We ran DFT (PBEsol) on a slab model of the (101) surface of iridium silicide (Ir3Si) (about 11 Å thick, with rhodium in place of the outermost iridium) and found that its vacuum work function is 5.01 eV.
When the (100) surface of La8AgSn2 (C2/m) (9.4 Å film) is calculated with DFT (PBEsol), the vacuum work function is 3.12 eV.
When a (100)-oriented surface of Ca-La-Ni compound CaLa2Ni2 (Cmmm, #65) (8.3 Å slab) is calculated with DFT-LDA, the vacuum work function is 2.54 eV.
We ran DFT-LDA on a (010)-oriented surface of Ca-Ga-Al compound Ca2Ga3Al (Cm, #8) (6.7 Å slab) and found that its vacuum work function is 3.87 eV.
When the (110) surface of Hf2NbCN2 (I4mm) (4.5 Å film) is calculated with r2SCAN meta-GGA, the vacuum work function is 2.58 eV.
When the (11-20) surface of Zr4GeC2As (P-6m2) (6.7 Å film) is calculated with HSE06 hybrid DFT, the vacuum work function is 3.18 eV.
We ran HSE06 hybrid DFT on a (001)-oriented surface of Y-Zr-Zn compound YZr5Zn6 (Immm, #71) (21.2 Å slab) and found that its vacuum work function is 4.16 eV.
We ran SCAN+rVV10 on a slab model of the (110) surface of niobium ruthenium telluride (Nb2RuTe4) (with a thickness of about 11 Å, orientation given in the ordered crystal's own axes) and found that its vacuum work function is 4.59 eV.
We ran r²SCAN+SOC on a (010)-oriented surface of Sr2N2Cl (C2/c, #15) (6.1 Å slab) and found that its vacuum work function is 1.54 eV.
When the (110) surface of CoNi3Cu2 (P4mm) (5.2 Å film) is calculated with GAM, the vacuum work function is 4.52 eV.
We ran BEEF-vdW on a slab model of the (100) surface of Hf-Al compound Hf3Al2 (approximately 11 Å thick) and found that its vacuum work function is 3.97 eV.
We ran DFT (PBEsol) on a (110)-oriented surface of Zr-Ta-Ir compound ZrTaIr2 (P4/mmm, #123) (6.3 Å slab) and found that its vacuum work function is 4.24 eV.
When a (100)-oriented surface of Ni-Cu compound Ni3Cu4 (C2/m, #12) (12.3 Å slab) is calculated with BEEF-vdW, the vacuum work function is 4.83 eV.
When the (11-20) surface of CoNiCu2 (P-6m2) (6.2 Å film) is calculated with r2SCAN meta-GGA, the vacuum work function is 4.44 eV.
We ran rVV10 on an ultrathin sheet of iron palladium oxide (FePd2O6) (P-31m, #162) (layer number N = 1) (remark: doubtful) and found that its vacuum work function is 7.11 eV.
When the (101) surface of Zr4AgZn (P4/mmm) (9.4 Å film) is calculated with BEEF-vdW, the vacuum work function is 3.46 eV.
We ran HSE06 hybrid DFT on the (010) surface of TaNbMoP3 (Amm2) (8.1 Å film) (remark: doubtful: the cells may differ in a second way, such as a distortion that only some of them made, so their differences needn't come from the stated change) and found that its vacuum work function is 4.31 eV.
We ran DFT (PBEsol) on a slab model of the (110) surface of Y-Ni-Zn compound Y2NiZn (about 10 Å thick, with scandium in place of the outermost yttrium) and found that its vacuum work function is 3.58 eV.
We ran DFT (PBEsol) on the (110) surface of InAl5 (P4/mmm) (4.2 Å film) and found that its vacuum work function is 4.34 eV.
We ran HSE06 hybrid DFT on a (001)-oriented surface of barium indium arsenide (BaInAs) (Pnma, #62) (9.5 Å slab) (remark: doubtful) and found that its vacuum work function is 3.38 eV.
We ran DFT (PBEsol) on a (101)-oriented surface of manganese iron boride (Mn2FeB2) (P4/mbm, #127) (6.4 Å slab) and found that its vacuum work function is 4.33 eV.
When the (010) surface of SrAu2Sn2 (P21/m) (9.2 Å film) is calculated with DFT (PBEsol), the vacuum work function is 3.92 eV.
When a (10-10)-oriented surface of Cu-Sn-Bi compound Cu3Sn2Bi (P63/mmc, #194) (3.6 Å slab) is calculated with DFT (PBEsol) (remark: doubtful: the k-mesh, or the interpolation on it, may be too coarse), the vacuum work function is 4.34 eV.
When a (110)-oriented surface of Ca-Y-Ag compound Ca2YAg (P4mm, #99) (7.7 Å slab) is calculated with r²SCAN+SOC, the vacuum work function is 2.88 eV.
When a (100)-oriented surface of CdPb4S3Se2 (I4mm, #107) (6.3 Å slab) is calculated with r2SCAN meta-GGA (remark: doubtful), the vacuum work function is 4.24 eV.
When a slab model of the (0001) surface of Ni-Ag-In compound Ni2AgIn2 (approximately 10 Å thick, indexed in the ordered unit cell, with Bi on the outermost In sites) is calculated with DFT-LDA, the vacuum work function is 4.19 eV.
When a (110)-oriented surface of Sc-Fe-Ga compound Sc4FeGa3 (P4/mmm, #123) (6.8 Å slab) is calculated with r2SCAN meta-GGA, the vacuum work function is 3.93 eV.
We ran r²SCAN+SOC on a (010)-oriented surface of sodium cadmium germanide (Na6CdGe2) (C2/m, #12) (10.4 Å slab) (remark: doubtful) and found that its vacuum work function is 3.15 eV.
We ran rev-vdW-DF2 on an ultrathin sheet of ThBrCl (P21/m, #11) (layer number N = 1) and found that its vacuum work function is 4.83 eV.
When a (110)-oriented surface of Ta-Ni-Al compound TaNi2Al (Fm-3m, #225) (8.4 Å slab) is calculated with HSEsol+SOC, the vacuum work function is 4.57 eV.
When a (101)-oriented surface of δ′-dititanium nitride (11.2 Å slab) is calculated with r²SCAN+rVV10, the vacuum work function is 2.94 eV.
When the (010) surface of Au3Ge2 (P-1) (5.3 Å film) is calculated with HSE06 hybrid DFT, the vacuum work function is 4.50 eV.